First-principles data

- Ir (Fm$\bar{3}$m), isolated 3.08 nm thick (100) slab, decomposed using atomic-sphere projections, conduction along [011] at 300 K, film of 16 atomic planes: r²SCAN proportion of conductance from surface states in the ballistic limit (weight within 5 Å of the surface exceeding 75%) 3 %